| formula | symmetry | theory | remark | heat of formation [eV/atom] | expt. |
|---|---|---|---|---|---|
| cubic perovskite NdAlO₃ | Pm3̄m | r2SCAN+rVV10 | not the ground state; doubtful: it includes the strain energy of another functional's geometry | -3.59 | NdAlO3 (perovskite, R-3c): formation enthalpy = -1794.1 kJ/mol, or -3.7189 eV/atom (298 K) |
| TaWMoAsP2 | Cm | MACE-MPA-0 (machine-learned potential) | - | -0.48 | - |
| tetragonal vanadium sulfide V₂S₅ | I4/mmm | PET-OMat-S (machine-learned potential) | - | -0.32 | - |
| trigonal magnesium zinc oxide MgZn₂O₃ | P3m1 | DFT-PBE | - | -1.85 | - |